Simulation summary

Compound	Space group	System	Theory	Result
Tl3ClBr2	P-6m2, No. 187	+2.4% (0001) biaxial strain, out-of-plane dimension fixed	PBE	avg. NN distance rNN 3.380 Å; shortest bond length from Cl to its first coordination sphere 3.333 Å; longest Cl bond length in the first coordination shell 3.333 Å
In5AlP2Sb4	P3m1	on the lattice of In5AlAs2Sb4	PBE	avg. NN distance rNN 2.714 Å; average distance from the P site to its 4 nearest neighbors 2.655 Å
Cd3Ge2MgO6	P4mm, No. 99	lattice fixed to that of Cd3Sn2MgO6	rVV10	avg. NN distance rNN 2.195 Å; average distance from the Ge site to its 4 nearest neighbors 2.245 Å
Sn5S4Se	Immm, No. 71	+2% (001) biaxial strain, out-of-plane dimension fixed	PBE	avg. NN distance rNN 2.954 Å; shortest bond length from Se to its first coordination sphere 3.008 Å; longest Se bond length in the first coordination shell 3.037 Å
Ga2TeSe	R3m, No. 160	-	PBE+D3(BJ)	avg. NN distance rNN 2.513 Å; a 3.937 Å; c-axis length 24.15 Å; average distance from the Ga site to its 4 nearest neighbors 2.548 Å
Hf3VCN3	Amm2	+4.5% shear strain between [010] and [001]	PBE	avg. NN distance rNN 2.215 Å; shortest bond length from V to its first coordination sphere 2.133 Å; longest V bond length in the first coordination shell 2.303 Å
WTa3N4 (tungsten tantalum nitride)	P-3m1, No. 164	lattice fixed to that of WMo3N4	LDA	avg. NN distance rNN 2.149 Å; average distance from the Ta site to its 6 nearest neighbors 2.157 Å
Ti2NCl	P-6m2, No. 187	lattice fixed to that of Ti2NBr	PBE	avg. NN distance rNN 2.333 Å; average distance from the Cl site to its 6 nearest neighbors 2.699 Å